DFT results

With HSE, we obtain for BaTi4O9 [Pmmn] a calculated Eg^dir of 4.68 eV and a calculated band gap with SOC of 4.43 eV. Measurements on it find a band gap of 3.7 eV.
With HSE, we obtain for ordered AgTe0.5SeS0.5 [Cc] a calculated Eg^dir of 1.10 eV, a calculated band gap with SOC of 0.92 eV and a calculated minimum direct band gap with spin-orbit coupling of 0.96 eV.
Calculations on Sc2GeAt2 [R-3m] with HSE yield a calculated Eg^dir of 1.26 eV and a calculated band gap with SOC of 0.00 eV.
With HSE, we obtain for Cs2CrTiS4 [Fddd] a calculated Eg^dir of 1.73 eV.